Calculated properties

When the magnesium gallium hydride Mg10Ga4H (#23) (without spin polarization) is calculated with r²SCAN, the average volume per atom is 19.0 Å^3/atom. We ran r2SCAN+rVV10 on In32P31F (#215) and found that its average volume per atom is 25.4 Å^3/atom. We ran r2SCANh on the sodium aluminum telluride NaAlTe2 (#140) and found that its theoretical bandgap energy is 2.28 eV. We ran r2SCAN+rVV10 on SrPrEuNbO6 (#2) (remark: 4f moments left out) and found that its magnetic moment per atom is 0.00 μB per atom. When AgZnGaTe3 (I-42d) is calculated with a learned potential, on slabs that it relaxed and DFT didn't, the weighted surface energy ⟨γ⟩ from the Wulff construction (slabs optimised with an ML potential, not with DFT) is 0.44 J m⁻², the area fraction of the dominant facet family in the Wulff shape (MLIP-relaxed slabs, no DFT relaxation) is 44 %, the flatness of the Wulff construction from slabs optimized with a machine-learned interatomic potential and not with DFT is 1, the elongation of the equilibrium crystal shape from slabs relaxed with a machine-learned potential rather than DFT is 1.08 and the Wulff particle sphericity Ψ (surface slabs relaxed by a machine-learning force field, not DFT) is 0.92. We ran r²SCAN on Sr2Pd3 intermetallic (#64) and found that its bulk modulus B is 66 GPa. We ran r²SCAN on the yttrium molybdenum oxide Y5Mo2O12 (#12) (remark: the magnetic order is undecided) and found that its magnetic moment per atom is 0.05 μB per atom. When La2CoGaO6 (R-3) is calculated with r2SCAN+rVV10, the bulk modulus B is 202 GPa. We ran r²SCAN on the (10-10) facet of calcium gold germanide Ca2Au6Ge3 (#189) (same orientation, cut at a different position) and found that its surface energy is 0.78 J m⁻². When Ag2CdSnSe3S (#8) is calculated with r2SCAN+rVV10, the average volume per atom is 26.6 Å^3/atom. When the mercury tungsten oxide Hg3W2O9 (#11) is calculated with HSE, the ε_s is 6.8. We ran r²SCAN on the (10-12) surface of Hf2Ti3N4 (P-3m1) and found that its surface energy is 2.07 J m⁻². When Li2NiSnO4 (P2/m) is calculated with r2SCAN+U, the bulk modulus B is 118 GPa. When KSc4Te6 (Cmcm) is calculated with r2SCAN+rVV10, the D_calc is 5.08 g cm⁻³, the energy above the convex hull of competing phases is 78 meV atom⁻¹, the atomization energy per atom is 4.37 eV per atom and the DOS at E_F is 0.34 per eV per atom. We ran HSE on the bismuth gold oxide Bi2Au4O5 (#52) and found that its theoretical E_g (direct) is 2.12 eV, its D_calc is 11.18 g cm⁻³ and its energy above the convex hull of competing phases is 113 meV atom⁻¹. When the (100) facet of strontium nickel germanide SrNiGe (#62) (without spin polarization) is calculated with r²SCAN, the surface energy is 0.86 J m⁻². When SrCu3Sn4O12 (Im-3) is calculated with HSE, the theoretical bandgap energy is 3.17 eV. We ran QSGW with the vertex on SrZnSnSe4 (Ama2) and found that its E_g (QSGW with vertex corrections) is 3.29 eV and its lowest direct QP bandgap (QSGW incl. vertex correction) is 3.30 eV. In the lab, SrZnSnSe4 (orthorhombic) shows a band gap of 2.14 eV. We ran r²SCAN on cadmium thiogermanate (100) (#9) and found that its surface energy is 0.41 J m⁻². We ran r²SCAN on δ-Ni5Ga3 and found that its D_calc is 9.08 g cm⁻³, its energy above the convex hull of competing phases is -3 meV atom⁻¹, its atomization energy per atom is 4.33 eV per atom and its DOS at E_F is 0.48 per eV per atom. We ran r²SCAN on ordered AgCd0.5Zn1.5GaS4 (#1) and found that its r2SCAN high-frequency relative permittivity is 5.74. When a sulfur interstitial defect (S(i)) in zirconium titanium oxide ZrTi2O6 (#1) is calculated with the study of a defect in HSE06 (with r2SCAN's lattice and size correction), the donor level below the CBM (HSE06) is 1.46 eV, the HSE06 acceptor ionisation energy of the defect, measured from the top of the valence band is 3.55 eV and the HSE06 depth of the defect's deepest level from the nearer band edge is 1.78 eV. When MoSi15(CN2)8N16 (P1) is calculated with r²SCAN (remark: the magnetic order is undecided), the magnetic moment per atom is 0.04 μB per atom. We ran r²SCAN on Zn2GeSiSb4 (I-4) and found that its average volume per atom is 27.9 Å^3/atom. We ran r²SCAN on Ti6ZnGa intermetallic (#187) and found that its ΔH_f is -0.06 eV per atom. We ran r2SCAN+rVV10 on YAsS (Pnma) and found that its ΔH_f is -1.84 eV per atom. When CdCl2-type nickel dichloride (#166) is calculated with HSE, the theoretical bandgap energy is 4.23 eV. In the lab, it shows a band gap of 4.7 eV. When a sulfur interstitial defect (S(i)) in Fe8Pt intermetallic (#139) is calculated with r²SCAN, the binding energy for single-S insertion is -1.91 eV, the effective volume of one added sulfur atom is 17.8 Å^3 and the ΔM_tot of the cell on adding one S atom is -0.05 μ_B. We ran r2SCAN+D4 on the holmium boride HoB (#63) and found that its G-modulus is 54 GPa and its Young's modulus E is 130 GPa. We ran the study of doping limits (r2SCAN+rVV10, against HSE06's band edges) on CdInAsS (#160) and found that its n-type doping limit below the conduction band minimum is -0.53 eV and its lower of the n-type and p-type doping limits is -0.53 eV. We ran r2SCAN+rVV10 on CaPtZn intermetallic (#62) and found that its ΔH_f is -0.83 eV per atom. When the (1-21) surface of Ba8LaRh7F40 (P-1) is calculated with r²SCAN (remark: perhaps lowered by a distortion), the surface energy is 0.49 J m⁻².